1. η-AuSn<sub>4</sub> (space group Ccce, no. 68): vdW-DF-C09 (remark: doubtful: it includes the strain energy of another functional's geometry) formation energy from the elements -0.10 eV atom⁻¹ [lab value: AuSn4 (phase not stated): formation enthalpy -9.25 kcal/mol (298.15 K)]
2. NbW<sub>2</sub>Se<sub>6</sub> (space group Cm, no. 8): HSE06+D3(BJ) (remark: doubtful: it includes the strain energy of another functional's geometry) formation energy from the elements -0.72 eV atom⁻¹
3. Ba<sub>3</sub>MgAg<sub>2</sub> (space group P4/mmm, no. 123): DFT (r2SCAN) formation energy from the elements -0.16 eV atom⁻¹
4. Ni<sub>12</sub>ZnSb<sub>3</sub> (space group P4/mmm, no. 123): hybrid DFT (HSE06) formation energy from the elements -0.14 eV atom⁻¹
5. TaNiTe<sub>2</sub> (space group Pmna, no. 53), 2D form, 1-layer slab: HSE06+D3(BJ) (remark: doubtful: it includes the strain energy of another functional's geometry) formation energy from the elements -0.28 eV atom⁻¹
6. KInIBr2 (space group P1): SCAN+rVV10 (remark: doubtful: it includes the strain energy of another functional's geometry) formation energy from the elements -1.36 eV atom⁻¹
7. NaAgC2 (space group P4/mmm): PET-OMAD-S (machine-learned potential) formation energy from the elements 0.49 eV atom⁻¹
8. AgInSn (space group P2/m, no. 10): optPBE-vdW (remark: doubtful: it includes the strain energy of another functional's geometry) formation energy from the elements 0.05 eV atom⁻¹
9. Pb<sub>3</sub>Sn<sub>2</sub>SeTe<sub>4</sub> (space group I4/mmm, no. 139): optB88-vdW formation energy from the elements -0.42 eV atom⁻¹
10. Y<sub>2</sub>Au<sub>2</sub>Bi (space group P4/mbm, no. 127): MS-PBEl (remark: doubtful: it includes the strain energy of another functional's geometry) formation energy from the elements -0.94 eV atom⁻¹
11. MnFe<sub>3</sub>Co (space group Imm2, no. 44): DFT (r2SCAN) (remark: doubtful: it includes the strain energy of another functional's geometry) formation energy from the elements 0.35 eV atom⁻¹
12. Tl<sub>3</sub>WO<sub>3</sub>F<sub>3</sub> (space group R3, no. 146): hybrid DFT (HSE06) (remark: doubtful: it relaxed to a cell whose proportions differ from the given one's by over 8%) formation energy from the elements -1.94 eV atom⁻¹